| Crystal | Case | Functional | Remark | Result |
|---|---|---|---|---|
| clean W(110) | reaction Ta(NMe2)5 → Ta(NMe2)4* + NMe2* (Ta(NMe2)5 = pentakis(dimethylamido)tantalum) at a full inhibitor layer of aniline (bound by aniline → C6H6N* + ½ H2; 2.0 per nm²), in-plane cell area 1.48 nm² | r2SCAN+rVV10 | not checked against measurements | energy of the transition state with respect to the separated reactants 0.52 eV; reaction barrier from the adsorbed state 1.66 eV; ΔE$_{TS}$, inhibited minus uninhibited surface, each at its best site 3.06 eV |
| m-ZrO$_2$(-111) hydroxylated with 4.5 bridging OH nm⁻² | reaction [C4H8O]H* + Hf(NMe2)4 → [C4H8O]Hf(NMe2)3* + HNMe2 (Hf(NMe2)4 = tetrakis(dimethylamido)hafnium) at a full inhibitor layer of butanal (bound by butanal + H* → C4H9O*; 3.0 per nm²), in-plane cell area 1.33 nm² | optB88-vdW//r2SCAN+rVV10 | not checked against measurements; the top may be a constrained point on the way into the layer | energy of the transition state with respect to the separated reactants -0.22 eV |
| clean Ru(0001) | reaction Ru(dmbd)(CO)3 → C9H9O3Ru* + H* (by C-H scission; Ru(dmbd)(CO)3 = tricarbonyl(2,3-dimethylbutadiene)ruthenium) at a full inhibitor layer of bis(dimethylamino)dimethylsilane (bound by SiMe2(NMe2)2 → SiC6H17N2* + ½ H2; 1.9 per nm²), in-plane cell area 1.57 nm² | rev-vdW-DF2//r2SCAN+rVV10 | not checked against measurements; an unconfirmed saddle; the inhibitors move aside, over an unknown barrier | energy of the transition state with respect to the separated reactants 0.97 eV; reaction barrier from the adsorbed state 1.41 eV; ΔE$_{TS}$, inhibited minus uninhibited surface, each at its best site 4.15 eV |
| 4H-SiC(0001), with one OH on each top Si atom | reaction O-H* + MoOCl4 → O-MoCl4(OH)*, 0.98 nm² cell | r2SCAN+rVV10 | this method missed its lab check on barriers; a lower path may exist; on the hexagonally stacked one of this polytype's two terraces | energy of the transition state with respect to the separated reactants 0.77 eV |
| silicon-rich hydrogenated amorphous silicon nitride (SiN:H) with 13% H (modelled as Si52N56H16) | reaction Si-Si + HF → Si-F + H-Si of one molecule with one Si-Si bond, lowest found in a search over such bonds | r2SCAN on r2SCAN+rVV10 geometries | barely checked against measurements; the glass is a bond-switching model; probably about 0.2 eV too low, to judge by coupled cluster on molecules | E$_{TS}$ (vs. free gas + empty glass) 0.36 eV |
| bare Pt(111) | reaction HfCl4 → HfCl3* + Cl* at a full inhibitor layer of 3-hexyne (bound by hexyne → C6H9* + ½ H2; 3.0 per nm²), less one molecule per cell,, 1.67 nm² cell | rev-vdW-DF2//r2SCAN+rVV10 | not checked against measurements | energy of the transition state with respect to the separated reactants -0.65 eV; reaction barrier from the adsorbed state 0.44 eV; ΔE$_{TS}$, inhibited minus uninhibited surface, each at its best site 0.55 eV; energy of the adsorbed products relative to the separated reactants -0.72 eV |
| organosilicate glass (SiCOH) with one methyl group to each Si (modelled as Si22C22O33H66) | reaction Si-CH3 + H2O → Si-OH + CH4 of one molecule with one Si-CH3 bond, at one 1.83 Å bond picked for a low product, with the attacked Si bonded to 3 O and 1 C, and the leaving C to 3 H and 1 Si at angles of 108°, 111° and 113° to the bond | PBE0-D3(BJ) on r2SCAN+rVV10 geometries | barely checked against measurements; the glass is a bond-switching model; probably about 0.2 eV too low, to judge by coupled cluster on molecules | E$_{TS}$ (vs. free gas + empty glass) 2.06 eV; barrier height from the molecule's lowest-energy configuration adjacent to the bond 2.10 eV |
| amorphous SiO$_2$ surface with an OH density of 4.1 nm⁻² | reaction O-[C6H15Si]* + Ru(EtCp)2 → O-Ru(EtCp)* + [C6H15Si]EtCp (Ru(EtCp)2 = bis(ethylcyclopentadienyl)ruthenium) at a full inhibitor layer of butyl(dimethylamino)dimethylsilane (bound by SiMe2(nBu)(NMe2) + H* → SiC6H15* + C2H7N; 2.1 per nm²), less one molecule per cell,, in-plane cell area 1.45 nm² | ωB97M-V//r2SCAN+rVV10 | not checked against measurements; a higher saddle may lie on the way; from a constrained structure, not a true saddle; one patch of a glass that a learned potential made; the slab has a lower form | energy of the transition state with respect to the separated reactants 3.17 eV; reaction barrier from the adsorbed state 4.40 eV |
| a-SiC:H with 42 at.% H (modeled as Si$_{40}$C$_{44}$H$_{60}$) | reaction Si-Si + NH3 → Si-NH2 + H-Si of one molecule with one Si-Si bond, local geometry of one site picked for a low-lying saddle point: 2.47 Å bond from the attacked Si (bound to 3 C, 1 Si) to the leaving Si (bound to 3 C, 1 Si, angles to the bond 101°, 110° and 119°) | r2SCAN on r2SCAN+rVV10 geometries | barely checked against measurements; the glass is a bond-switching model; probably about 0.2 eV too low, to judge by coupled cluster on molecules | E$_{TS}$ (vs. free gas + empty glass) 1.79 eV; barrier height from the molecule's lowest-energy configuration adjacent to the bond 0.79 eV |
| a-Si$_3$N$_4$ slab terminated by NH$_2$ (4.3 nm⁻²) and NH (4.3 nm⁻²) | reaction N-H* + Ru(cymene)(chd) → N-Ru(cymene)(chd·H)* (Ru(cymene)(chd) = (1,3-cyclohexadiene)(p-cymene)ruthenium) at a full inhibitor layer of acetic acid (bound by AcOH + NH2* → C2H3O2* + NH3; 4.3 per nm²), less one molecule per cell,, in-plane cell area 1.16 nm² | HSE06-D3(BJ)//r2SCAN+rVV10 | not checked against measurements; a spectator ligand has slipped on or left its metal; an unconfirmed saddle; its edge-sharing tetrahedra may be unusually reactive; one patch of a glass that a learned potential made; the slab has a lower form | energy of the transition state with respect to the separated reactants 1.50 eV; reaction barrier from the adsorbed state 2.54 eV; ΔE$_{TS}$, inhibited minus uninhibited surface, each at its best site 0.86 eV |
| bare Mo(110) | reaction MoO2Cl2 → MoO2Cl* + Cl* at a full inhibitor layer of hexamethyldisilazane (bound by SiMe3(NHSiMe3) → SiC3H10N* + SiC3H9*; 1.3 per nm²), 1.54 nm² cell | rev-vdW-DF2//r2SCAN+rVV10 | not checked against measurements; an unconfirmed saddle; the inhibitors move aside, over an unknown barrier | energy of the transition state with respect to the separated reactants -3.41 eV |
| a-SiOCN containing 11 at.% H (Si$_{40}$O$_{40}$N$_{18}$C$_{10}$H$_{14}$ cell) | reaction Si-C + HF → Si-F + H-C of one molecule with one Si-C bond, one typical scissile bond of 1.88 Å, first coordination shell of the attacked Si: 2 O, 1 N, 1 C, of the leaving C: 2 H, 2 Si at 106°, 106° and 129° from the bond | PBE0-D3(BJ) on r2SCAN+rVV10 geometries | barely checked against measurements; the glass is a bond-switching model; probably about 0.2 eV too low, to judge by coupled cluster on molecules | E$_{TS}$ (vs. free gas + empty glass) 1.68 eV; barrier height from the molecule's lowest-energy configuration adjacent to the bond 1.98 eV |
| bare Cu(111) | reaction Hf(OtBu)4 → C16H35HfO4* + H* (by C-H scission; Hf(OtBu)4 = tetrakis(tert-butoxo)hafnium) at a full inhibitor layer of aniline (bound by aniline → C6H6N* + ½ H2; 5.4 per nm²), less one molecule per cell,, 1.48 nm² cell | optB88-vdW//r2SCAN+rVV10 | not checked against measurements | energy of the transition state with respect to the separated reactants 2.16 eV; reaction barrier from the adsorbed state 3.33 eV; ΔE$_{TS}$, inhibited minus uninhibited surface, each at its best site 2.01 eV; energy of the adsorbed products relative to the separated reactants 1.73 eV |
| BPSG (Si$_{28}$B$_6$P$_4$O$_{75}$ model, Si:B:P = 14:3:2) | reaction P=O + NH3 → P(NH2)-OH of one molecule with one P=O bond, at a 1.45 Å bond chosen as representative, where the P under attack has four O neighbors at 1.45, 1.56, 1.56 and 1.58 Å and the O of the double bond is bonded to 1 P | r2SCAN on r2SCAN+rVV10 geometries | barely checked against measurements; the glass is a bond-switching model; probably about 0.2 eV too low, to judge by coupled cluster on molecules | E$_{TS}$ (vs. free gas + empty glass) 1.71 eV |
| clean Co(0001) | reaction CoCp2 → C10H9Co* + H* (by C-H scission; CoCp2 = bis(cyclopentadienyl)cobalt) at a full inhibitor layer of (dimethylamino)trimethylsilane (bound by SiMe3(NMe2) → SiC5H14N* + ½ H2; 2.0 per nm²), in-plane cell area 1.47 nm² | optB88-vdW//r2SCAN+rVV10 | not checked against measurements; the inhibitors move aside, over an unknown barrier | energy of the transition state with respect to the separated reactants -0.44 eV; ΔE$_{TS}$, inhibited minus uninhibited surface, each at its best site 0.58 eV |
| amorphous LaAlO3 | reaction La-O + NH3 → La-NH2 + H-O of one molecule with one La-O bond, at one 2.45 Å bond picked as typical, with the attacked La bonded to 6 O, and the leaving O to 1 Al and 3 La at angles of 99°, 112° and 121° to the bond | PBE0-D3(BJ) on r2SCAN+rVV10 geometries | barely checked against measurements; a learned potential made the glass; other bonds change too; probably about 0.2 eV too low, to judge by coupled cluster on molecules; the search is unsure in glasses with a metal; the attacked bond doesn't fully break; a higher saddle may lie on the way | E$_{TS}$ (vs. free gas + empty glass) 1.83 eV; barrier height from the molecule's lowest-energy configuration adjacent to the bond 0.15 eV |
| amorphous Al$_2$O$_3$ surface with an OH density of 7.2 nm⁻² | reaction O-H* + AlMe3 → O-AlMe2* + CH4 (AlMe3 = trimethylaluminium), in-plane cell area 1.11 nm² | rev-vdW-DF2//r2SCAN+rVV10 | r2SCAN+rVV10 missed its lab check on barriers; a lower path may exist; one patch of a glass that a learned potential made; the slab has a lower form | energy of the transition state with respect to the separated reactants -1.31 eV |
| hydrogenated amorphous silicon carbonitride (SiCN:H) with 39% H (modelled as Si36N22C28H54) | reaction Si-CH3 + HF → Si-F + CH4 of one molecule with one Si-CH3 bond, at one 1.87 Å bond picked as typical, with the attacked Si bonded to 2 N and 2 C, and the leaving C to 3 H and 1 Si at angles of 107°, 111° and 115° to the bond | PBE0-D3(BJ) on r2SCAN+rVV10 geometries | barely checked against measurements; the glass is a bond-switching model; probably about 0.2 eV too low, to judge by coupled cluster on molecules | E$_{TS}$ (vs. free gas + empty glass) 1.68 eV; barrier height from the molecule's lowest-energy configuration adjacent to the bond 1.27 eV |
| Si(111):H with one H per top Si | etch step (*Si)GeCl3 + Cl(g) → *Si• + GeCl4(g) (Cl• breaking the last Ge-Si back bond, from the Ge side), 1.15 nm² slab cell | HSE06-D3(BJ)//r2SCAN+rVV10 with a ωB97M-V cluster correction | r2SCAN+rVV10 missed its lab check on barriers; semilocal DFT tends to lower or remove radicals' barriers; the saddle covers only a later part of the step; without the halogen atom's spin-orbit coupling | E$_{TS}$ − E$_{separated}$ reactants -0.32 eV |
| amorphous TiO$_2$ surface with an OH density of 4.1 nm⁻² | reaction O-H* + HfCl4 → O-HfCl3* + HCl at a full inhibitor layer of bis(dimethylamino)dimethylsilane (bound by SiMe2(NMe2)2 + H* → SiC4H12N* + C2H7N; 2.0 per nm²), less one molecule per cell,, in-plane cell area 1.46 nm² | HSE06-D3(BJ)//r2SCAN+rVV10 | not checked against measurements; from a constrained structure, not a true saddle; one patch of a glass that a learned potential made | energy of the transition state with respect to the separated reactants -1.55 eV; reaction barrier from the adsorbed state 0.50 eV; ΔE$_{TS}$, inhibited minus uninhibited surface, each at its best site 0.12 eV |
| amorphous HfO$_2$ surface with an OH density of 6.7 nm⁻² | reaction [C4H9O3P]H* + Ru(EtCp)2 → [C4H9O3P]Ru(EtCp)* + EtCpH (Ru(EtCp)2 = bis(ethylcyclopentadienyl)ruthenium) at a full inhibitor layer of butylphosphonic acid (bound by BuPO3H2 + OH* → PC4H10O3* + H2O; 3.3 per nm²), less one molecule per cell,, in-plane cell area 1.19 nm² | rev-vdW-DF2//r2SCAN+rVV10 | not checked against measurements; from a constrained structure, not a true saddle; one patch of a glass that a learned potential made | energy of the transition state with respect to the separated reactants 1.62 eV; reaction barrier from the adsorbed state 2.78 eV |
| Cu$_2$O(100) slab with 5.6 bridge-bonded OH per nm² (native Cu oxide model) | reaction [C6H6N]* + Ru(EtCp)2 → EtCp* + [C6H6N]Ru(EtCp) (Ru(EtCp)2 = bis(ethylcyclopentadienyl)ruthenium) at a full inhibitor layer of aniline (bound by aniline + OH* → C6H6N* + H2O; 4.2 per nm²), in-plane cell area 1.43 nm² | rev-vdW-DF2//r2SCAN+rVV10 | not checked against measurements; a surface atom is drawn up, over an unknown barrier; from a constrained structure, not a true saddle | energy of the transition state with respect to the separated reactants 4.73 eV; reaction barrier from the adsorbed state 5.35 eV |
| bare TiN(100) | reaction Mo(C6H6)2 → C12H11Mo* + H* (by C-H scission, on the surface's metal atoms) at a full inhibitor layer of aniline (bound by aniline → C6H6N* + ½ H2; 4.5 per nm²), less one molecule per cell,, 1.78 nm² cell | rev-vdW-DF2//r2SCAN+rVV10 | not checked against measurements; a structure isn't fully relaxed; other bonds change too | energy of the transition state with respect to the separated reactants 0.47 eV; ΔE$_{TS}$, inhibited minus uninhibited surface, each at its best site -0.01 eV; energy of the adsorbed products relative to the separated reactants 0.38 eV |
| bare C54-phase TiSi$_2$(001) | reaction HfCl4 → HfCl3* + Cl* at a full inhibitor layer of ethanol (bound by EtOH → C2H5O* + H*; 5.1 per nm²), in-plane cell area 1.57 nm² | rev-vdW-DF2//r2SCAN+rVV10 | not checked against measurements; the inhibitors move aside, over an unknown barrier; the slab has a lower form; the top may be a constrained point on the way into the layer | energy of the transition state with respect to the separated reactants 0.33 eV; ΔE$_{TS}$, inhibited minus uninhibited surface, each at its best site 3.54 eV |